First-principles data

| formula | space group | system | functional | remark | result |
|---|---|---|---|---|---|
| stannite-type Cu2ZnSnS4 | - | neutral zinc vacancy (V(Zn)), 32-atom cell, from the pure elements | DFT-PBEsol | - | E_form 2.18 eV |
| Sc2SeTe2 | - | neutral selenium-on-tellurium antisite defect (Se(Te)) (6-fold site) in a sheet, 35-atom cell | HSE03 | doubtful | electron affinity 4.48 eV |
| TaMoSe4 | Cm | two-dimensional (2D) nanosheet, 2 layers | DFT (LDA) | - | density of states within about 0.2 eV of the Fermi energy 0.605 states/eV per atom |
| MgCdPb2O4 | I4mm | - | r2SCAN+rVV10 | - | calculated bandgap 0.63 eV |